First-principles data

crystal & symmetry & system & functional & remark & frequency of the lowest Γ-point optical mode (negative values denote imaginary frequencies) [cm⁻¹] \\
\hline
orthorhombic SiGe & Imm2, no. 44 & (001) plane strained biaxially by -2.4% & PBEsol & - & 89.60 \\
orthorhombic TiMnIrNi & Pmmm, no. 47 & - & MACE-MPA-0 (machine-learned potential) & not the ground state & 144.3 \\
rhombohedral CaNi$_{2}$Cd & R$\bar{3}$m, no. 166 & - & HSE06 & - & 83.89 \\
hexagonal BaGeTeO$_{6}$ & P$\bar{6}$c2, no. 188 & - & SevenNet-l3i5 (machine-learned potential) & - & 52.22 \\